cubic zirconium oxysulfide, antimony-for-sulfur substitution (Sb_S), 1 in 8 by DFT-PBEsol → ΔE_sub 4.14 eV
Ta2HfC3 (space group C2/m), niobium-for-tantalum substitution (Nb_Ta), 1 in 10 by r²SCAN+SOC (remark: doubtful: it includes the strain energy of another functional's geometry) → ΔE_sub 0.10 eV
ordered Ge0.25Si0.75O2 (space group Cmmm), aluminum-for-silicon substitution (Al_Si) (site 1 of 2), 1 in 6 by DFT-PBEsol → ΔE_sub 1.09 eV
Be5O4S (space group R3m), arsenic-for-sulfur substitution (As_S), 1 in 4 by vdW-DF2 (remark: doubtful: it includes the strain energy of another functional's geometry) → ΔE_sub 3.60 eV